r²SCAN+rVV10 predicts that tetragonal NH4AuWSe4 [#82] has an energy of formation of -0.3 eV/atom.

r2SCAN meta-GGA gives hexagonal Co3Ni3Pt [#176] an energy of formation of 0.0 eV/atom.